Calculated properties

[r2SCAN+rVV10] B₄Sr (P4/mbm, no. 127), (211)-oriented surface: surface energy = 1.94 J/m^2
[r²SCAN] Cu₃Pt₅ (R3̄m, no. 166), (202̄5)-oriented surface: surface energy = 1.96 J/m^2
[r2SCAN+rVV10] Cd₃Hg₈MoTe₁₂ (P1, no. 1), (110)-oriented surface: surface energy = 0.31 J/m^2
[r2SCAN+rVV10] HfOZr₄ (C2/c, no. 15), (201̄)-oriented surface: surface energy = 2.07 J/m^2
[r2SCAN+D4] NbTe₅ (Cmcm, no. 63), (010)-oriented surface: surface energy = 0.12 J/m^2
[r2SCAN+rVV10] ordered Mg₀.₂Cd₀.₈Te (I4̄m2, no. 119), (001)-oriented surface: surface energy = 0.45 J/m^2
[r²SCAN] AgCd2AlSe4 (I-42m), (001) surface: surface energy = 0.43 J/m^2
[r²SCAN] LiCu2S2 (P-3m1), (10-11) surface: surface energy = 0.35 J/m^2
[r²SCAN] Pt₅SiZn (P4/mmm, no. 123), (111)-oriented surface: surface energy = 1.72 J/m^2
[r²SCAN] Cr5Si3 (I4/mcm), (110) surface, no spin: surface energy = 2.47 J/m^2
[r²SCAN] CuTa2O6 (P42/mnm), (210) surface (remark: may be polar): surface energy = 1.15 J/m^2
[r²SCAN] C₂GaTi₃ (P6₃/mmc, no. 194), (0001)-oriented surface: surface energy = 2.24 J/m^2
[GGA-PBEsol] Al₂C₃Ti₅ MAX phase, (011̄2)-oriented surface: surface energy = 2.24 J/m^2
[r²SCAN] AlTcZr₂ (Fm3̄m, no. 225), (331)-oriented surface: surface energy = 1.92 J/m^2
[r2SCAN+rVV10] ZrTiB4 (P6/mmm), (10-13) surface: surface energy = 3.68 J/m^2
[r²SCAN] Ge₇Ru₃ (Im3̄m, no. 229), (211)-oriented surface: surface energy = 1.21 J/m^2
[r²SCAN] Be₁₅GaP₃₂Sn₁₆ (P4̄, no. 81), (101)-oriented surface: surface energy = 0.93 J/m^2
[r²SCAN] Al₂N₂O₃SiSr (P2₁2₁2₁, no. 19), (001)-oriented surface: surface energy = 1.49 J/m^2
[r²SCAN] MoN₃₆W₁₈Zn₁₇ (P3̄m1, no. 164), (101̄0)-oriented surface (remark: perhaps lowered by a distortion): surface energy = 2.16 J/m^2
[r2SCAN+rVV10] Bi₄MgTe₇ (P3̄m1, no. 164), (101̄4)-oriented surface: surface energy = 0.45 J/m^2
[r²SCAN] B2 LiTl, (210)-oriented surface: surface energy = 0.55 J/m^2
[r²SCAN] SnIrSe (P21), (10-1) surface: surface energy = 1.17 J/m^2
[r²SCAN] lonsdaleite Si, (202̄1)-oriented surface: surface energy = 1.43 J/m^2 [measured: Si (Fd-3m): surface energy 1.24 J/m²]
[r²SCAN] Cd₂PdY (Cmcm, no. 63), (112)-oriented surface: surface energy = 1.07 J/m^2
[r²SCAN] eitelite C₂MgNa₂O₆, (011̄8)-oriented surface: surface energy = 0.43 J/m^2
[r²SCAN] BaCaGe (Pnma, no. 62), (100)-oriented surface: surface energy = 0.57 J/m^2
[GGA-PBEsol] YNi2Si (Pnma), (110) surface, no spin: surface energy = 1.74 J/m^2
[r²SCAN] IrLa₄Ni₃ (Pmm2, no. 25), (001)-oriented surface, NM calculation: surface energy = 0.62 J/m^2
[r2SCAN+rVV10] AgIn₂PSe₂ (I4̄m2, no. 119), (001)-oriented surface (remark: may be polar): surface energy = 1.06 J/m^2
[r²SCAN] CPt₂Zr₄ (Fd3̄m, no. 227), (211)-oriented surface: surface energy = 2.08 J/m^2
[r²SCAN] S₂Sc₂Se (Fddd, no. 70), (100)-oriented surface: surface energy = 0.53 J/m^2
[r2SCAN+rVV10] N₂SiY₃ (Pmmn, no. 59), (102)-oriented surface: surface energy = 1.43 J/m^2